Task: estimate the HSE06 result for TaTiO4 (space group Pc, #7).
Answer: calculated smallest direct band-gap energy E_g,dir 2.44 eV and calculated E_gap with SO coupling 2.26 eV

Q: What does r2SCAN+rVV10 give for YPbTlBr6 (space group P-31c, #163)?
A: The calculated smallest direct band-gap energy E_g,dir is 3.87 eV and the calculated E_gap with SO coupling is 3.12 eV.